Simulation summary

amorphous InGaZnO4 of low density (4.75 g/cm³), O atom (bonded to 2 In and 1 Zn; 2.55 Å from the defect) at interstitial H (charge -1; as a hydroxyl; nearest metals Zn at 2.4 Å, In at 2.7 Å, In at 2.8 Å, Zn at 2.9 Å and In at 2.9 Å) by r2SCAN (remark: such values missed their lab check; a learned potential made the glass; metals trap two of the electrons, and in HSE06 such forms are almost never as stable as charge +1; includes a lasting rearrangement of the glass) -> ¹⁷O QCC (C_Q) 5.48 MHz, electric field gradient asymmetry parameter 0.55